Computed values

r2SCAN+rVV10 on r2SCAN geometries predicts that (0001) cleavage with N occupying interstitial sites on the fracture plane in hexagonal Ru (#194) (N coverage 3.95 atoms nm⁻² or 1 per 4 primitive 1×1 cells, no net cell charge, cleavage through a 2.13 Å interlayer gap) (remark: not checked against measurements) has a change in rigid work of separation per N atom relative to the pure crystal of -1.90 eV, a critical stress σ$_c$ for rigid cleavage, estimated at the r²SCAN peak-stress opening of 39.2 GPa and a relative shift of the maximum traction from the pure-crystal value, estimated at the opening of maximum traction in r2SCAN of -6.7 %. PBEsol on rescaled r2SCAN geometries predicts that (111) cleavage with N occupying interstitial sites on the fracture plane in cubic Al (#225) (N coverage 3.63 atoms nm⁻² or 1 per 4 primitive 1×1 cells, no net cell charge, cleavage through a 2.30 Å interlayer gap) (remark: not checked against measurements) has a change in rigid work of separation per N atom relative to the pure crystal of -0.20 eV, a critical stress σ$_c$ for rigid cleavage, estimated at the r²SCAN peak-stress opening of 14.2 GPa and a relative shift of the maximum traction from the pure-crystal value, estimated at the opening of maximum traction in r2SCAN of 17.2 %.